Calculated properties

ScNbN2(10-10) slab in P6_3/mmc, no. 194; GGA-PBEsol; work function: 3.2 eV
PtAg2 in Immm, (101) surface; r2SCAN+rVV10; work function: 4.9 eV